{"compound": "actinium dihydride (AcH2)", "space_group": "Fm-3m, cubic", "method": "phonons alone in r²SCAN, at 300 K", "mean free path of electrons at 300 K in r2SCAN [nm]": 9.6}